Calculated properties

ordered In0.125Ga0.875P (Amm2), As-on-P substitution (AsP) (site 3 of 4), site fraction 1/16 by DFT-HSE06 => theoretical widest gap near the Fermi level 2.172 eV, theoretical gap between filled and empty levels 2.172 eV
KCa2BiO5 (Immm) by DFT-r2SCAN => volume 15 Å³/atom
Pt2Si3 (P6_3/mmc), Pb-on-Pt substitution (PbPt), x_Pb = 6.25% by DFT-HSE06 => density of states within about 0.4 eV of the Fermi level 0.208 states/eV per atom
ordered MnGaAl0.5In0.5 (Amm2) by DFT-PBEsol => bulk modulus 102 GPa
Cu3Sn, (001) film, thickness t ≈ 10 Å by DFT-r2SCAN => density of states within about 0.2 eV of the Fermi level 0.374 states/eV per atom
AgAu3Sn4Sb4 (P-43m) by DFT-HSE06 => shear modulus (Hill average) 6.30 GPa, Young's modulus (Hill average) 18.33 GPa, highest zone-centre vibration of the computed cell 116.5 cm⁻¹, energy of mixing from AgSnSb and AuSnSb in the F-43m structure 0.058 meV/atom, Poisson's ratio (Hill average) 0.454, longitudinal speed of sound in a polycrystal 2.932 km/s
LiFePO4 (Cmcm), neutral P-on-Li antisite, 28-atom cell, from the pure elements by TM (remark: doubtful: it includes the strain energy of another functional's geometry) => formation energy 6.6 eV
Pt3Bi2Se2 (I2_13), Te-on-Se substitution (TeSe), site fraction 1/8 by TM => density of states within about 0.4 eV of the Fermi level 0.272 states/eV per atom
BaCu2O2 (I4_1/amd), Cs-on-Ba substitution (CsBa), site fraction 1/6 by PET-OMat-S (machine-learned potential) => substitution energy 2.4 eV
ordered Mg0.25Zn0.75Se0.75Te0.25 (11-20) (R3m), 6.2 Å thick layer by DFT-r2SCAN => electron affinity 3.3 eV
Mg2ScZn (100) (I4/mmm), 9.0 Å thick layer by DFT-HSE06 => work function 3.6 eV
Fe2Rh6B (111) (Fm-3m), 13.4 Å thick layer by DFT-r2SCAN => theoretical band gap 0.0 eV
ScPd5Zn4 (110) (P4/mmm), 6.7 Å thick layer by AM05 => density of states within about 0.2 eV of the Fermi level 0.355 states/eV per atom
CoNiCu4 (Cm) by DFT-PBEsol => density of states within about 0.2 eV of the Fermi level 0.840 states/eV per atom, spin polarisation near the Fermi level -51.34 %, shear modulus (Hill average) 68.02 GPa, Young's modulus (Hill average) 181.9 GPa, largest spin moment on one atom 1.526 μB, Poisson's ratio (Hill average) 0.337
SrSn2Te3 (P-3m1), neutral O interstitial, 24-atom cell by DFT-HSE06 => theoretical widest gap near the Fermi level 0.906 eV, theoretical gap between filled and empty levels 0.906 eV
Hf2TiS2Se4 (P-3m1), neutral Ti vacancy, 36-atom cell by HSE06+D3(BJ) => density of states within about 0.4 eV of the Fermi level 0.241 states/eV per atom
ordered Mg0.5Hg0.5S, (010) film, around 9 Å in thickness, indices relative to the ordered structure's axes, outermost Hg exchanged for Zn by PBEsol+U => electron affinity 4.2 eV
BiNbO4 (C2/c) by r2SCAN+D3(BJ)-ATM => mean electron effective mass 1.18 m_e
KRb3Cu2Au2Cl4Br8 (P-4m2) by DFT-r2SCAN => volume 30 Å³/atom
FeIr2 (100) (C2/m), 4.7 Å thick layer by DFT-HSE06 (remark: not the ground state) => theoretical band gap 0.0 eV
Cu2ZnI4 (I-42m) by DFT-r2SCAN => lattice constant a 6.072 Å, lattice constant c 11.91 Å
LaCu4Ga (F-43m), Zn-on-Cu substitution (ZnCu), site fraction 1/16 by DFT-r2SCAN => lattice constant a 7.254 Å, mean distance from the doped site to its 6 nearest neighbours 2.565 Å, change in volume per atom 0.856 %
WSeS (Cm) by DFT (LDA) (remark: doubtful: it includes the strain energy of another functional's geometry) => formation energy -0.8 eV/atom
Mg4Cu2Zn (0001) (R-3m), 14.1 Å thick layer by N12 => surface energy 1.0 J/m2